compound, symmetry, case, theory, surface formation energy [J/m²]
intermetallic Ta₄CoAl(110) surface, P4/mcc, thickness t = 8.8 Å, MACE-MPA-0 (machine-learned potential), 2.39